Calculated properties

At the HSE06 ΔSCF on r2SCAN+rVV10 geometries level, a C atom (in C4H12NO3Si; bonded to N and 3 C) of the adsorbed product of the step O-SiH2(NHtBu)* + O3 → O-SiH(NHtBu)(OOOH)* (earlier: SiH2(NHtBu)2 binds at O-H and loses NHtBu as tBuNH2) on α-cristobalite SiO$_2$(101) surface with 4.9 single silanol groups per nm² (surface coverage 0.61 nm⁻²) (remark: its lab check passed, but had no case like this; the product may have lower forms) shows a core-level C 1s binding energy (from the vacuum level of the adsorbate-free surface, calibrated to one measured line) of 291.71 eV.
According to PBEsol ΔSCF on r2SCAN+rVV10 geometries, a C atom (bonded to H, N and 2 C; one of 2 alike) of intact adsorbed (di-sec-butylamino)silane on clean Cu(111) (surface coverage 1.14 nm⁻²) (remark: its lab check passed, but had no case like this; the hole is probably overscreened in this small cell) has a core-level C 1s binding energy (from the Fermi level, calibrated to one measured line) of 285.65 eV.
According to HSE06 ΔSCF on r2SCAN+rVV10 geometries, a C atom (bonded to H, C and 2 Co) of intact adsorbed dicobalt hexacarbonyl tert-butylacetylene on clean m-HfO$_2$($\bar{1}$11) (surface coverage 0.76 nm⁻²) (remark: its lab check passed, but had no case like this; at best metastable, as a reacted form is lower) has a core-level C 1s binding energy (from the vacuum level of the adsorbate-free surface, calibrated to one measured line) of 288.88 eV.
According to PBEsol ΔSCF on r2SCAN+rVV10 geometries, a C atom (bonded to H, 2 C and Mg; one of 5 alike) of intact adsorbed MgCp2 on hydroxylated m-ZrO$_2$($\bar{1}$11) at a bridging OH coverage of 4.5 nm⁻² (surface coverage 0.75 nm⁻²) (remark: its lab check passed, but had no case like this; partly dissociated, with a bond stretched by over 18%; a bond of the surface opens) has a core-level C 1s binding energy (from the vacuum level of the adsorbate-free surface, calibrated to one measured line) of 288.22 eV.